Computed values

Ba2Lu3F13 [Cm] by DFT (PBE) -> calculated direct band gap 6.33 eV
rhombohedral CsLuO2 [R-3m] by hybrid DFT (HSE06) -> calculated direct band gap 4.11 eV
rhombohedral Rb3AgTe2 [R-3c] by hybrid DFT (HSE06) -> calculated direct band gap 2.79 eV
tetragonal LiGaSiS4 [I-4] by HSEsol -> calculated direct band gap 4.59 eV, ρ_calc 2.67 g/cm3; vs experiment: LiGaSiS4 (monoclinic): density 2.565 g/cm³ (single crystal, calculated from X-ray cell)